Computed values

We ran HSE06 on Au$_{Ga}$ in wurtzite gallium mononitride in P6$_{3}$mc (charge 0, spin 1, about Cs symmetry, nucleus: N with 3 Ga at 1.88 to 1.93 Å and 1 Au at 2.12 Å, 2.12 Å from the atom with the most spin, mean of 2 alike) (remark: the ground state is unsure) and found that its atomic p spin population ρ$_{p}$ (PAW sphere) is 0.111 electrons.
We ran optB88-vdW on rev-vdW-DF2 geometries on an ordered monolayer of the aminosilane C16H37NSi (O-H* + R-SiMe2(NMe2) → O-SiMe2R* + HNMe2, R = dodecyl) on OH-terminated 4H-SiC(0001), one OH per outermost Si atom (1-molecule cell, 2.44 molecules/nm²) (remark: not checked against measurements; on the hexagonally stacked one of this polytype's two terraces) and found that its energy of reaction per attached molecule starting from the unfunctionalised substrate and the gas (negative if downhill) is -1.41 eV.
We ran PBE0-D3(BJ)//ωB97X-D3(BJ) on the product complex of the gas-phase protolysis Rh(Me-amd)(CO)2 + PH3 → Rh(PH2)(CO)2 + HMe-amd (singlet; HMe-amd: N,N'-dimethylacetamidine, Me-amd: N,N'-dimethylacetamidinate) (remark: not checked against measurements) and found that its relative enthalpy ΔH at 298 K (isolated reactants taken as zero) is -83.0 kJ/mol.
When gaseous SbH2(NiPr2) (name: (diisopropylamido)dihydridoantimony) is calculated with binary-encounter-Bethe (BEB) theory on G0W0 levels//ωB97X-D3(BJ) (remark: not checked against measurements), the total cross section for ionization by electron impact at 10 eV is 0.534 Å², the total cross section for ionization by electron impact at 12 eV is 1.43 Å², the total cross section for ionization by electron impact at 15 eV is 4.35 Å², the total cross section for ionization by electron impact at 20 eV is 10.4 Å², the total cross section for ionization by electron impact at 30 eV is 18.7 Å² and the total cross section for ionization by electron impact at 50 eV is 25.0 Å².
We ran HISS on As on Al's site near the interface of Al2O3 on cation-terminated In0.5Ga0.5As(001) (1.5 Å into the amorphous Al2O3 from interface 1, the upper cation-terminated (001) face of In0.5Ga0.5As against Al2O3, at a site bonded to 4 O) (remark: one site in one model; one charge is only metastable; includes a wider rearrangement of the stack; not converged with the cell's size; the same calculation in HSE06 missed its lab check) and found that its Fermi level position above the In$_{0.5}$Ga$_{0.5}$As VBM where the stable charge state changes between 0 and -2 is 1.79 eV and its Fermi level position above the In$_{0.5}$Ga$_{0.5}$As VBM where the stable charge state changes between -1 and -2 is 1.78 eV.
When the etch step *RuF3 + *F → RuF4(g) (the Ru is an adatom, and takes F from the terrace) on Ru(10-10) with 1.1 F per nm² on its terrace (0.92 nm² cell) is calculated with transition-state theory on rev-vdW-DF2//r²SCAN+rVV10 (remark: not checked against measurements; a higher saddle may lie on the way; its electronic state is in doubt; r2SCAN+rVV10's magnetism here may be an artefact; the initial surface has a lower form; the products lie above the transition state), the base-10 logarithm of the rate constant over the barrier, in s⁻¹, at 25 °C is 11.5, the base-10 logarithm of the rate constant over the barrier, in s⁻¹, at 250 °C is 12.0 and the base-10 logarithm of the rate constant over the barrier, in s⁻¹, at 600 °C is 12.3.
We ran r²SCAN on W on Si's site in ZrSiO4 in I41/amd (remark: the spin is unsure) and found that its W local moment for q = +1 (PAW sphere) is 0.73 Bohr magnetons, its W local moment for q = 0 (PAW sphere) is 1.47 Bohr magnetons, its W local moment for q = -1 (PAW sphere) is 2.17 Bohr magnetons and its W local moment for q = -3 (PAW sphere) is 0.86 Bohr magnetons.
We ran harmonic transition-state theory on r²SCAN+rVV10//rev-vdW-DF2 on HCHO(ads) → HCO(ads) + H(ads) on RuAl(110) with mixed Al/Ru termination (remark: the same calculation in rev-vdW-DF2 missed its lab check on barriers; the slab's lower magnetic state isn't used) and found that its 300 °C reverse rate constant per site at unit coverages, log10(k/s⁻¹) is 6.5 and its log10 of the reactive sticking coefficient at 300 °C is 0.0.
We ran r²SCAN ΔSCF on Te$_{Sb}$ in cubic gallium(III) antimonide (charge +1, atom: Ga with 3 Sb at 2.64 to 2.65 Å and 1 Te at 2.76 Å, 2.8 Å from the defect) (remark: such values missed their lab check, which had only other elements; one k-point can split like atoms by about 0.3 eV) and found that its binding-energy shift of the Ga 2p photoemission peak from its position in the defect-free material is 0.47 eV, its initial-state Ga 2p binding-energy shift with respect to the pristine crystal is 0.43 eV and its final-state contribution to the Ga 2p core-level shift relative to the perfect crystal is 0.04 eV.
We ran HSE06 on r²SCAN+rVV10 geometries on (Al, V) co-doped monoclinic HfO$_{2}$ (P21/c) with 9.38% Al and 9.38% V on the cation sites (fully relaxed, single Hf$_{26}$Al$_{3}$V$_{3}$O$_{64}$ SQS) (remark: not checked against measurements) and found that its calculated VBM–CBM gap (counting any defect levels) is 3.40 eV.
We ran DD-r²SCAN on the Si$_{Hf}$–H$_{i}$ complex in monoclinic hafnium(IV) oxide (overall spin moment 0 μB when the defect charge is +1, 1 μB when it is 0) (remark: one charge is never the lowest (negative U); one vibration describes it poorly; other motions may carry the capture; the host also self-traps holes; from an extrapolated curve; such barriers missed their lab check, and real ones can be far lower) and found that its non-radiative hole-capture barrier by Marcus theory, starting from charge state 0 is 0.39 eV.
When the etch reaction SnF4(s) + 2 H2(g) → SnH2F2(g) + 2 HF(g) of SnF$_{4}$ (bulk) in I4/mmm is calculated with rev-vdW-DF2//r²SCAN+rVV10 (remark: only r2SCAN+rVV10 has a lab check's verdict), the ΔE$_{overall}$ per atom removed is 1.91 eV.
We ran harmonic transition-state theory on RPBE//rev-vdW-DF2 on the reaction Ir(EtCp)(chd)* → Ir(chd)* + (EtCp)* on Ir(211) precovered with 5.5 H per nm² (1.82 nm² cell, chd: 1,3-cyclohexadiene) (remark: may be too fast, as any rise to the separated fragments isn't counted) and found that its common logarithm of the reaction probability per surface collision from the gas phase at 300 °C, layer blocking not included is -5.1.
When Ir$_{Ga}$ in zinc-blende gallium monoarsenide (+1 charge state with 1 unpaired e⁻, excluding scattering by free carriers) is calculated with PBEsol (partly with r²SCAN force constants) + T-matrix and Boltzmann transport (remark: the same calculation in r2SCAN missed its lab check on dopants that give free carriers; the defect's scattering is probably a little low; leaves out scattering by the defect's spin or reorientation; rough, as its electronic state depends on the k-points), the defect concentration at which κ$_{latt}$(300 K) is 10% below its defect-free value is 2.5e+18 cm⁻³ and the defect concentration at which κ$_{latt}$(300 K) is 50% below its defect-free value is 5.7e+19 cm⁻³.
We ran HSE06//r²SCAN+rVV10 on bromine-modified α-Al$_{2}$O$_{3}$(0001) (5.1 O/nm² of the bare surface replaced, each by 2 Br) (surface unit cell of 1.37 nm²) (remark: a rebuilt layer, which a real surface needn't reach) and found that its vacuum-level shift ΔE$_{vac}$ from the unmodified surface, with the slab-interior potential as reference is 3.84 eV.
When a C atom (in C12H10Co2O6; bonded to H, C and 2 Co) of reacted dicobalt hexacarbonyl tert-butylacetylene (rearranged) on monoclinic ZrO$_{2}$(-111) hydroxylated to 4.5 bridged OH groups/nm² (areal coverage of 0.75 per square nanometer) is calculated with HSE06 ΔSCF on r²SCAN+rVV10 geometries (remark: not checked against measurements; other products may be lower), the core-level C 1s binding-energy shift (relative to C bonded to H, C and 2 Co in gaseous CCTBA) is -0.58 eV.
When an ordered monolayer of the phosphonic acid C8H19O3P (R-PO(OH)2 → RPO3* + H2, R = octyl) on bare Rh(111) substrate is calculated with r²SCAN+rVV10 on rev-vdW-DF2 geometries (remark: not checked against measurements; a small difference, which magnifies errors), the incremental reaction energy per added molecule (3.22 → 4.02 nm⁻², negative if exothermic) is -1.8 eV and the incremental reaction energy per added molecule (4.02 → 4.60 nm⁻², negative if exothermic) is -1.5 eV.
We ran DD-RSH-CAM on Re$_{Zn}$ in zinc-blende ZnS in F-43m (remark: spin-orbit coupling matters here, and is left out; less sure for a partly filled d or f shell) and found that its ε(+3/+2) − E$_{v}$ is 0.46 eV, its E$_{c}$ − ε(+3/+2) is 3.63 eV, its ε(+2/+1) − E$_{v}$ is 1.04 eV, its E$_{c}$ − ε(+2/+1) is 3.05 eV, its ε(+1/0) − E$_{v}$ is 2.35 eV and its E$_{c}$ − ε(+1/0) is 1.74 eV.
When a C atom (bonded to H, C and 2 Co) of intact adsorbed dicobalt hexacarbonyl tert-butylacetylene on p(2×2) asymmetric-dimer reconstruction of clean Ge(100) (areal coverage of 0.78 per square nanometer) is calculated with r²SCAN ΔSCF on r²SCAN+rVV10 geometries (remark: its lab check passed, but had no case like this; partly dissociated, with a bond stretched by over 18%; less sure, as electrons probably drifted into a level that the hole pulls down), the E$_{B}$(C 1s) (adsorbate-free surface E$_{vac}$ = 0, calibrated to one experimental line) is 288.68 eV.
We ran r²SCAN with semicore states on a Ga atom (bonded to 5 O at 1.88 to 2.04 Å) in amorphous oxide of In and Ga in the atomic ratio 1:5 (quenched structure 3, no defects) (remark: such values missed their lab check; a learned potential made the glass) and found that its C_Q(⁷¹Ga) is 18.4 MHz.
We ran PBEsol on diffusion of the interstitial C along the coincidence interface of tetragonal MoSi2(110) with N-terminated TiN(111) (4:9 surface unit cells, twist angle 0.1°, in-plane strain in TiN of 0.9% and 0.6%) (remark: the same calculation in r2SCAN missed its lab check; an idealized interface; some host atoms leave their sites in the lowest form) and found that its energy change on moving the defect from bulk MoSi$_{2}$ to the boundary (negative if energetically favourable) is -3.15 eV.
We ran r²SCAN on vacancy-assisted scandium migration in AlOs in Pm-3m (begun from Sc on an Os site and an Os vacancy, lowest pair configuration with Sc relocated to an Al site) (remark: this method missed its lab check; an upper bound) and found that its Q at fixed vacancy concentration is 2.65 eV.
We ran BEEF-vdW on rev-vdW-DF2 geometries on an ordered monolayer of the aminosilane C10H12F5NSi (O-H* + R-SiMe2(NMe2) → O-SiMe2R* + HNMe2, R = pentafluorophenyl) on α-SiO$_{2}$(0001) (quartz) bearing 9.7 geminal Si-OH groups per nm² (2-molecule cell, 2.44 molecules/nm²) (remark: this kind of calculation missed its lab check; such changes were mostly too negative) and found that its change in work function after coating, taken as the vacuum-level step with band bending neglected is -0.08 eV.
We ran optB88-vdW//rev-vdW-DF2 on the reaction Mo((CH3)3CN)2(N(CH3)2)* → Mo((CH3)3CN)2* + N(CH3)2* on Mo/Si-terminated tetragonal MoSi2(110) (remark: this method puts whole depositions too far uphill) and found that its Δ$_{r}$E for separately adsorbed species is -0.10 eV.
When a Ge vacancy near the interface of pseudomorphic Si on Si0.75Ge0.25(001) (depth 2.1 Å in Si$_{0.75}$Ge$_{0.25}$ from interface 1, 4 Si nearest neighbours) is calculated with HISS (remark: one site in one model; shallow levels aren't counted; a nearby site is lower; a lower state of another sort isn't counted), the q(E$_{F}$ = E$_{VBM}$), Si$_{0.75}$Ge$_{0.25}$ is 1 e and the charge state with the lowest formation energy for E$_{F}$ at the CBM of Si$_{0.75}$Ge$_{0.25}$ is -2 e.
When Pd$_{i}$ diffusion in AlN$_{2}$Ti in I4$_{1}$/amd (ordered alloy) is calculated with optB86b-vdW on r²SCAN geometries (remark: not checked against measurements), the activation energy for migration in the [100] direction is 1.69 eV, the migration barrier in all three dimensions is 1.81 eV and the formation energy of the highest transition state for Pd migration, referenced to bulk Pd is 10.49 eV.
We ran HSE06 on an O vacancy with 2 N in place of 2 O beside it near the interface of Al2SiO5 on GaN(0001) (Al$_{2}$SiO$_{5}$/GaN interface #1 (Ga-polar, (0001)), 0.8 Å on the amorphous Al$_{2}$SiO$_{5}$ side) (remark: one site in one model; involves a charge at which two N have bonded as N2 or its anion; the defect moves or rebonds away from this site) and found that its M$_{tot}$ (spin) for charge state +4 is 0.00 Bohr magnetons.
We ran rev-vdW-DF2 on the reaction SiH2Cl2* → SiHCl2* + H* on Co/Si-terminated CoSi(100) precovered with 0.6 iPr-dad per nm² (1.56 nm² cell, iPr-dad: 1,4-diisopropyl-1,4-diazabutadiene) (remark: this method missed its lab check on clean surfaces' barriers; the clean surface's value is doubtful; the clean surface's cell may differ in width) and found that its change in apparent activation energy relative to the clean surface, both measured from the gas phase is -0.27 eV.
We ran PBE0-D3(BJ)//ωB97X-D3(BJ) on the gas-phase dissociative ionization e⁻ + Te(NH2)(NEt2) → Te(NEt2) + NH2⁺ + 2 e⁻ (remark: not checked against measurements) and found that its E$_{th}$ (thermochemical, 0 K) is 13.20 eV.
When the reaction H2O* → OH* + H* on Mo(321) precovered with 1.2 C6H6 per nm² (1.67 nm² cell) is calculated with harmonic transition-state theory on r²SCAN+rVV10//rev-vdW-DF2 (remark: the same calculation in rev-vdW-DF2 missed its lab check on clean surfaces' barriers; any barrier to entering the layer is left out), the common logarithm of the reaction probability per surface collision from the gas phase at 300 °C, layer blocking not included is 0.0.
When orthorhombic (oIII, Pca2_1) Hf$_{0.5}$Zr$_{0.5}$O$_{2}$ with 3.12% of its oxygen sites left vacant without charge compensation (ε$_{xx}$ = ε$_{yy}$ = -2% referred to the polar phase's (001) plane, this phase's own lowest-energy orientation, one SQS realization, Hf$_{16}$Zr$_{16}$O$_{62}$) is calculated with PBEsol (remark: not checked against measurements), the total energy difference with respect to the Pca2_1 ferroelectric film is -19.8 meV per formula unit.
When the 13 O atoms (those within 4 Å of the defect) at an O vacancy holding one H (charge -1; as H on metal; the missing O was bonded to 1 Ga and 2 Zn; nearest metals Zn at 1.5 Å, Zn at 2.1 Å, Ga at 2.7 Å, Ga at 2.9 Å and Ga at 3.4 Å) in amorphous oxide of Ga and Zn in the atomic ratio 1:1 is calculated with r²SCAN (remark: not checked against measurements; a learned potential made the glass; metals trap two of the electrons; without the cell's charged background, about 0.2 eV higher per unit of positive charge), the mean initial-state chemical shift in O 1s binding energy with respect to the same sites in the defect-free host is -0.20 eV.